Within rev-vdW-DF2, CH₂CHCCH(ads) → CHCHCCH(ads) + H(ads) on the Rh(100) surface is found to have a r(C···H) of the scissile bond in the transition structure of 1.62 Å, a TS imaginary mode frequency with a frozen slab (absolute value) of 776 cm^-1, a q_Bader(ads) at the TS of -0.50 e and a ΔE_ZPE‡ for the forward reaction of -0.13 eV.
Within rev-vdW-DF2, the reaction cyclo[CH2CHCHCHCHCHCHCH]* → cyclo[CHCHCHCHCHCHCHCH]* + H* on Al/Cu-terminated η2-CuAl(001) (axes b < c < a) is found to have a r(C···H) of the scissile bond in the transition structure of 1.57 Å, a TS imaginary mode frequency with a frozen slab (absolute value) of 723 cm^-1, a q_Bader(ads) at the TS of -1.26 e and a ΔE_ZPE‡ for the forward reaction of -0.18 eV.
(CH₃)₃CNH₂(ads) → CH₃C(CH₂)(CH₃)NH₂(ads) + H(ads) on Ir(111) at a CH₂CHCH₂ precoverage of 2.9 nm⁻² (surface cell area 1.03 nm²) was studied in rev-vdW-DF2, where its r(C···H) of the scissile bond in the transition structure equals 1.48 Å, its TS imaginary mode frequency with a frozen slab (absolute value) equals 838 cm^-1, its q_Bader(ads) at the TS equals 0.20 e and its ΔE_ZPE‡ for the forward reaction equals -0.14 eV.
the reaction Ru(C6H6)(chd)* → Ru(cyclo[CH2CHCHCHCHCH])(C6H6)* + H* on Al-terminated RuAl(100) precovered with 1.2 chd per nm² (1.61 nm² cell, chd: 1,3-cyclohexadiene) was studied in rev-vdW-DF2, where its r(C···H) of the scissile bond in the transition structure equals 1.67 Å, its TS imaginary mode frequency with a frozen slab (absolute value) equals 599 cm^-1, its q_Bader(ads) at the TS equals -1.00 e and its ΔE_ZPE‡ for the forward reaction equals -0.23 eV.